Ru(0001) with adsorbed CH$_3$CHNHCH$_3$ by rev-vdW-DF2 -> closest C(ads)–Ru(surf) contact 2.17 Å, closest H(ads)–Ru(surf) contact 1.98 Å, closest N(ads)–Ru(surf) contact 2.17 Å, adsorbate C–C bond length 1.53 Å, C–H bond length in the adsorbate 1.16 Å, length of the longest C-N bond within the adsorbed species 1.49 Å